Simulation summary

Compound; Space group; Case; Theory; Remark; Result
GaAs (gallium(III) arsenide); -; B incorporated on the As sublattice, charge -2, Td symmetry, atom: the defect's B, with 4 Ga as neighbours; r²SCAN; -; "largest eigenvalue of the on-site force-constant matrix (all other atoms held fixed) 13.0 eV/Å²; middle eigenvalue of the on-site force-constant matrix with all other atoms held fixed 13.0 eV/Å²; on-site force constant along the softest direction (all other atoms fixed) 13.0 eV/Å²"
XeF₂/r-TiO₂(110) (clean); -; coverage 0.87 per nm², reacted: split into Xe (on Ti) and 2 × F (on Ti), 2 Xe-F bonds opened; r2SCAN+rVV10; "not checked against measurements; depends on the slab's thickness; other products may be lower"; adsorption energy with surface reaction, referenced to the gas-phase molecule (exothermic negative) -1.92 eV
amorphous indium gallium zinc oxide with an atomic ratio of In:Ga:Zn = 10:1:1; -; O atom (bonded to 4 In at 2.09 to 2.53 Å), quenched sample no. 5, free of defects; LAK on r2SCAN geometries; "such values missed their lab check; a learned potential made the glass"; C_Q(¹⁷O) 2.64 MHz
α-cristobalite SiO2(101) with 4.9 single silanols per nm²; -; "band of the bend of OH bonded to Si (mixed with the Si-O stretch of OH bonded to Si; motion of the slab's own bonds; the lower in wavenumber of 2 such; 2 modes per cell) at the reacting site before the step Zn-O-H* + HfCl4 → Zn-O-HfCl3* + HCl (earlier: ZnMe2 binds at O-H and loses Me as CH4, then H2O replaces the grafted group's Me with OH, releasing CH4), 1.6 nm² cell"; rev-vdW-DF2; such values missed their lab check in r2SCAN+rVV10; intensity-weighted centroid of the harmonic frequencies 975 cm-1
amorphous InGaZnO4; -; "Ga atom (bonded to 5 O; 3.03 Å from the defect) at interstitial H (charge +1; as a hydroxyl; nearest metals Ga at 2.6 Å, In at 2.7 Å, In at 2.7 Å, Ga at 3.0 Å and Zn at 3.4 Å)"; HSE06 on r2SCAN geometries; "such values missed their lab check; a learned potential made the glass; includes a lasting rearrangement of the glass; the sign means little, as η is near 1"; ⁷¹Ga C_Q 14.5 MHz
reaction Cu(dmap)2* → Cu(CH3N(CH3)CH2C(CH3)O)(dmap)* + H* on Al-terminated θ-CuAl2(001); -; dmap: 1-dimethylamino-2-propoxide; rev-vdW-DF2; "this method missed its lab check; a bond is so stretched that an adsorbate may be little more than its pieces; the barrier may be too low, as DFT didn't follow the whole path; the barrier may be far too high, as the path may not begin at the reactant's lowest pose"; energy barrier for the surface reaction from the adsorbed initial state 1.51 eV
amorphous indium gallium zinc oxide with an atomic ratio of In:Ga:Zn = 2:1:3; -; "O atom (bonded to 2 Ga and 1 Zn; 3.74 Å from the defect) at an O vacancy holding one H (charge -1; as H on metal; the missing O was bonded to 1 In and 3 Zn; nearest metals In at 1.6 Å, Zn at 2.0 Å, Zn at 2.0 Å, Zn at 2.2 Å and Zn at 3.1 Å)"; r²SCAN; "not checked against measurements; a learned potential made the glass; it may ionize in a larger cell; metals trap two of the electrons, and in HSE06 such forms are almost never as stable as charge +1; without the cell's charged background, about 0.2 eV higher per unit of positive charge; with the core hole its sign may differ"; "initial-state O 1s binding energy relative to the average for oxygen in the defect-free film 0.24 eV; initial-state oxygen 1s core-electron binding energy minus that of the same atom without the defect -0.10 eV"
(111) face of TiN with a full O adlayer, one-third H-capped, occupying the positions of the missing next N layer; -; "Hf atom (in C12H35HfN4; bonded to 4 N, and to O of the surface) of reacted Hf(NEtMe)4 (turned into C12H35HfN4 (with H3 from the slab, on O)), θ = 0.62 nm⁻²"; PBEsol ΔSCF on r2SCAN+rVV10 geometries; "its lab check passed, but had no case like this; an idealized termination; its calibration, in a metal, may not carry over; other products may be lower; less sure for a transition metal in a compound"; Hf 4f7/2 binding energy (referenced to the Fermi level, calibrated to one measured line) 16.77 eV
InP (indium(III) phosphide); -; native P interstitial, spin magnetic moments of 0 and 1 μB in charge states +1 and 0, respectively; r²SCAN; "a lower electronic state was found; one vibration describes it poorly; from an extrapolated curve; such values missed their lab check"; S (q = 0, from the q = +1 geometry) 77
polar Pca2₁ Hf₀.₅Zr₀.₅O₂ containing Be on 3.12% of cation sites together with compensating O-site vacancies on 1.56% of O sites; -; film constrained in plane to the (001) net of the polar phase, biaxially strained by 0%, own lowest-energy orientation, alloy modeled by one Zr₁₆Hf₁₅BeO₆₃ SQS; GGA-PBEsol; not checked against measurements; ΔE relative to the polar Pca2_1 film 0.0 meV per formula unit
the reaction SiH4* → SiH3* + H* on Co/Si-terminated CoSi(100) precovered with 1.3 iPr-amd per nm²; -; 1.56 nm² cell, iPr-amd: N,N'-diisopropylacetamidinate; harmonic transition-state theory on rev-vdW-DF2; "this method missed its lab check on clean surfaces' barriers; it may split as it lands; the saddle has no imaginary mode on a rigid slab; the saddle is mainly another motion than the bond's breaking"; "log10 of the forward rate coefficient in s⁻¹ at 200 °C 12.2; log10 of the forward rate coefficient in s⁻¹ at 300 °C 12.2; log10 of the forward rate coefficient in s⁻¹ at 400 °C 12.3"
monoclinic HfO2; P21/c; Ta on Hf's site next to Y on Hf's site, charge -1, spin 1/2, about C1 symmetry, nucleus: Hf with 7 O at 2.06 to 2.25 Å, 3.43 Å from the atom with the most spin; PBEsol on HSE06 geometries; "hardly checked against measurements for such a metal; the isotropic part lacks core polarization"; "Hf-177 isotropic HFCC 16.5 MHz; axial part (A∥ − A_iso)/2 of the ¹⁷⁷Hf hyperfine tensor 0.56 MHz"
reaction AlH(Me-amd)* → Al(Me-amd)* + H* on Ni(111); -; Me-amd: N,N'-dimethylacetamidinate; rev-vdW-DF2; "this method missed its lab check; no saddle, as the path falls straight to the products"; activation energy along the proposed path, from the adsorbed reactant 0.19 eV
Mo (molybdenum); Im-3m; ordered alloy formed by replacing 1 out of every 16 Mo atoms with V, Mo₁₅V (Pm-3m), neutral cell, [100] uniaxial tension with lateral and shear stresses relaxed; r²SCAN; "not checked against measurements; earlier instabilities weren't tested"; "theoretical tensile strength, taken at the first true-stress peak 31.0 GPa; engineering strain corresponding to the ideal tensile strength 12.5 %"
reaction [Ru(C₂H₄NO₂)(H₂O)₄]⁺(aq) ⇌ [Ru(C₂H₄NO₂)(OH)(H₂O)₃](aq) + H⁺(aq); -; ligand, in any protonation state: glycinate; LC-ωPBE-D3(BJ)/SMD//B3LYP-D4 with no outer waters and a literature proton hydration energy; "the same calculation in ωB97M-V/SMD missed its lab check; the method's mean absolute error on like measurements is 4.1 log units"; −log₁₀ Ka (T = 25 °C) 13.9
reaction AlH(EtCp)* → Al(EtCp)* + H* on Al/Co-terminated CoAl(110); -; -; harmonic transition-state theory on rev-vdW-DF2; "this method missed its lab check on barriers; an adsorbate's ring lies on the surface, and has nearly left its metal"; "log10 of the forward rate coefficient in s⁻¹ at 200 °C 12.9; log10 of the forward rate coefficient in s⁻¹ at 300 °C 12.9; log10 of the forward rate coefficient in s⁻¹ at 400 °C 13.0"
ZrSiO4; I41/amd; F on O's site next to a vacancy of O, charge +1, atom: F with 1 Si at 1.78 Å and 2 Zr at 2.28 to 2.48 Å, part of the defect; r²SCAN; -; QTAIM atomic charge of F in the ground state -0.87 e
an extra Ni atom in amorphous Si2N2O; -; charge +2, Fermi level at mid-gap, mean over cells' lowest sites; r²SCAN; "not checked against measurements; a learned potential made the glass; the guest binds to a flaw of the glass in some cells"; "heat of solution relative to bulk Ni 3.64 eV; solution energy with a gas-phase Ni atom as reference -0.95 eV"
bare W(100); -; one impact of a neutral 8 eV He atom, incident along the normal, on a line that passes 1.29 Å from W at the top and 1.64 Å from W at the top, slab at 0 K, depths below the host's highest atom, negative above it; r2SCAN molecular dynamics; one trajectory, not a mean; increase in potential energy at t = 92.9 fs 0.52 eV
amorphous Ga-Zn oxide (Ga:Zn = 5:1); -; "O atom (bonded to 3 Ga; 2.72 Å from the defect) at an O vacancy holding one H (charge +1; as H on metal; the missing O was bonded to 3 Ga; nearest metals Ga at 1.6 Å, Ga at 1.9 Å, Ga at 3.0 Å, Ga at 3.2 Å and Ga at 3.6 Å)"; HSE06 on r2SCAN geometries; "such values missed their lab check; a learned potential made the glass; includes a lasting rearrangement of the glass"; C_Q(¹⁷O) 6.95 MHz
amorphous indium-zinc oxide (5:1 In:Zn); -; O atom (bonded to 2 In and 2 Zn at 2.02 to 2.16 Å), quenched sample no. 7, free of defects; r2SCAN with semicore states; "such values missed their lab check; a learned potential made the glass"; C_Q(¹⁷O) 4.32 MHz
PtSSe-on-GaS bilayer, AbbA CaB stacked, with the PtSSe layer ordered S-Pt-Se upward; -; registry given bottom first, anions in caps, strained to a shared lattice constant a; r2SCAN+rVV10; not checked against measurements; "stacking energy ΔE referenced to AbbA BcA 2.56 meV per unit cell; d_int (distance between the layers' facing atomic planes) 3.055 Å; dipole potential step (upper vacuum relative to lower vacuum) 620.2 mV; interlayer shear mode of rigid layers 16.6 cm-1; wavenumber of the rigid-layer breathing mode 28.9 cm-1; electron transfer from the bottom layer to the top layer 3.04 ×10¹² cm⁻²"
the reaction Ir(EtCp)(cod)* → Ir(cyclo[CCH2CH2CHCHCH2CH2CH])(EtCp)* + H* on Ir(211) precovered with 7.7 NH per nm²; -; 1.82 nm² cell, cod: 1,5-cyclooctadiene; optB88-vdW//rev-vdW-DF2; "the same calculation in rev-vdW-DF2 missed its lab check on clean surfaces' barriers; the clean surface was searched harder than the layer; it binds differently on the clean surface"; ΔETS relative to the clean surface (gas-phase reference for both) 3.56 eV
interstitial Co in amorphous ZrO₂; -; q = +3, midgap Fermi level, mean over the most stable site in each supercell; r2SCAN+rVV10 on r2SCAN geometries; "not checked against measurements; a learned potential made the glass"; "heat of solution relative to bulk Co 0.45 eV; solution energy with a gas-phase Co atom as reference -4.44 eV"